DFT results

When Pd at the Σ7(111) twist GB in fcc Cu (one solute atom per 1.16 nm²) is calculated with r2SCAN (remark: this method missed its lab check), the segregation energy from a substitutional site in bulk Cu (negative if bound) (most stable site) is -0.02 eV.